First-principles data

AgCd2InSe4 (Cm)
functional: GGA-PBE
volume: 29.4 Å³ per atom

Ti2ZrPb3O9 (Cm)
functional: PBE0
calculated band gap: 4.08 eV

NbTa4HfC6 (P3m1), uniaxial strain ∥ [11-20]: +2.4%
functional: PET-OMat-S (machine-learned potential)
volume: 11.6 Å³ per atom

zinc-blende ZnS (F-43m), uniaxial strain ∥ [110]: +0.5%
functional: r2SCAN+D3(BJ)
energy relative to the unstrained cell: 0.090 meV/atom
uniaxial stress, positive in tension: 0.493 GPa

AlAgPt2Ta12 (P2/m)
functional: GGA-PBE
volume: 17.6 Å³ per atom

CdCl2-type NiCl2 (R-3m), biaxially strained by -2% in the (0001) plane
functional: rev-vdW-DF2
magnetic moment: 0.67 μB per atom

ordered AlP0.5Sb0.5 (P-4m2), uniaxial ε_[100] = +2.4%, ε⊥ = 0
functional: rev-vdW-DF2
energy relative to the unstrained cell: 5.154 meV/atom
uniaxial stress, positive in tension: 2.690 GPa

beta-tridymite SiO2 (P63/mmc)
functional: HSE06@PBE
calculated band gap: 7.21 eV
observed: SiO2 (amorphous, fused silica): band gap = 9.0 eV (298 K)

Ta2Si3Ge (Amm2)
functional: PET-OMAD-S (machine-learned potential)
remark: without LO-TO splitting
highest zone-center phonon: 325 cm⁻¹

1T-SnSSe, uniaxial strain ∥ [11-20]: +2.4%
functional: PBE+D3
volume: 25.2 Å³ per atom

ordered Ge0.75Si0.25 (P3m1), uniaxial strain ∥ [0001]: -1.5%
functional: HSE
calculated smallest direct gap: 0.496 eV

Mg2RbAsSe (I-4m2), under biaxial strain of -1.5% in the (001) plane, other dimensions fixed
functional: GGA-PBEsol
lowest optical phonon at the zone centre (negative if imaginary): 27.32 cm⁻¹

InV2O4 (Fd-3m)
functional: SevenNet-l3i5 (machine-learned potential)
remark: not the ground state
volume: 12.4 Å³ per atom

AlMoCo6 (P-6m2), -1.6% biaxial strain in the (11-20) plane
functional: GGA-PBE
lattice constant a: 5.041 Å
lattice constant c: 4.034 Å
density: 8.773 g/cm³
mean distance to the nearest neighbour: 2.471 Å
shortest distance from Mo to its first shell of neighbours: 2.517 Å
longest distance from Mo to its first shell of neighbours: 2.583 Å

TaScC2 (R-3m), biaxially strained by -0.8% in the (0001) plane
functional: PET-OMAD-S (machine-learned potential)
volume: 11.3 Å³ per atom

AlGaIn4N6 (Cm), uniaxial strain ∥ [001]: -2%
functional: PET-OMAD-S (machine-learned potential)
energy relative to the unstrained cell: 2.774 meV/atom
uniaxial stress, positive in tension: -3.190 GPa